First-principles data

crystal  space group  case  method  remark  result
Ag2CdSiTe4  I-4  temperature: 600, bands: hse06, carriers: holes, doping: 19  r²SCAN's bands fitted to HSE06's (with spin-orbit coupling)  -  electronic band gap used (HSE06 hybrid functional, spin-orbit effects included) 1.26 eV
Sr2Au3Zn2  Cmcm  -  DFT (r2SCAN)  -  density 9.19 g/cc; energy above the lowest-energy combination of other phases 2 meV/atom; cohesive energy of the solid 3.04 eV per atom; N(EF) 0.39 per eV per atom
MgSc4S7  Cm  -  r²SCAN+rVV10  -  shear modulus 46 GPa; Young's modulus of elasticity 117 GPa
V4AlC3 MAX phase  -  -  DFT (r2SCAN)  -  phonon-limited resistivity at 300 K along the most conductive direction (r2SCAN, with any spin-orbit correction) 28.11 μΩ cm
(10-14)-oriented Ga3Te surface  R-3m  -  DFT (PBEsol)  -  surface energy σ 0.32 J m⁻²
ReTe2  P-1  -  DFT (r2SCAN)  -  r2SCAN electron-phonon coupling constant λ at a doping of 0.1 electrons per atom 1.19; logarithmic average phonon frequency ω_log at a doping of 0.1 electrons per atom in r2SCAN 8.3 meV; r2SCAN superconducting transition temperature from anisotropic theory with 0.1 added electrons per atom 9.8 K; r2SCAN superconducting transition temperature at a doping of 0.1 electrons per atom 8.8 K
CuSb  P63/mmc  (10-10) surface  DFT (r2SCAN)  -  workfunction 4.47 eV
Nb3B4  Immm  -  G₀W₀@r²SCAN  -  G0W0 electron lifetime at 2 eV 13.4 fs; electron inelastic mean free path λ at 2 eV in the G0W0 approximation 7.3 nm; electron inelastic mean free path λ at 5 eV in the G0W0 approximation 1.34 nm; G0W0 quasiparticle lifetime of holes 2 eV below the Fermi level 15.9 fs; inelastic scattering length of holes at 2 eV in the G0W0 approximation 5.7 nm
V8Ni  I4/mmm  (210) surface, no spin  DFT (r2SCAN)  -  workfunction 4.07 eV
CuNpSe2  P21/c  -  r²SCAN with independent particles and HSE06's gap, at long wavelengths  -  IPA birefringence Δn(0) in the static limit 0.163; independent-particle refractive index in the long-wavelength limit 3.17
Cu2ZnO4  I41/a  -  r²SCAN+U  -  density 6.30 g/cc; energy above the lowest-energy combination of other phases 115 meV/atom
Na2Zr(OH)6  R3  -  r²SCAN+rVV10  -  density 2.85 g/cc; energy above the lowest-energy combination of other phases 15 meV/atom; cohesive energy of the solid 4.41 eV per atom
SiC4N4H10  P21  -  r²SCAN with the gap of HSE06, with independent particles  -  largest principal refractive index at 1550 nm 1.59
Dy3MgMn4Si4  P4mm  -  DFT (r2SCAN)  -  density 6.28 g/cc; energy above the lowest-energy combination of other phases 41 meV/atom; N(EF) 0.57 per eV per atom
CaY2O4  Fd-3m  -  r²SCAN, of the electrons alone, at long wavelengths  -  RI 1.864; linear birefringence 0.000
CdAs2  I4122  bands: hse06, direction: fastest, kelvin: 300, field: 100, length: 50, height: 0.31  ensemble Monte Carlo (on r²SCAN's valleys corrected by HSE06, with an input set by hand)  with an input chosen by hand, still rising where the simulation ends  peak drift velocity vp of electrons 0.74 10⁷ cm/s